Simulation summary

orthorhombic ordered Ge0.25Si0.75 (010) in #26, 13.4 Å film, hydrogen-capped by GGA-PBEsol → surface energy relative to the bulk and H2 molecules 0.234 J/m²
Ga4PN3 in P-43m by GGA-PBEsol → density 5.476 g/cm³, mean distance to the nearest neighbour 2.032 Å, lattice constant a 4.743 Å, mean distance from P to its 4 nearest neighbours 2.214 Å, mean distance from N to its 4 nearest neighbours 2.006 Å
trigonal cesium antimony iodide in #164 by LAK (remark: doubtful: it includes the strain energy of another functional's geometry) → formation energy -1.2 eV per atom
monoclinic ordered Mg0.4Cd0.4Hg0.2Te0.2Se0.8 (100) in #5, 9.7 Å film by GGA-PBEsol → ionization energy 5.9 eV